{"formula": "rhombohedral LuGaAl2O6", "sg": "R3m", "xc": "N12", "hole mass (harmonic mean over directions) [m_e]": 0.964}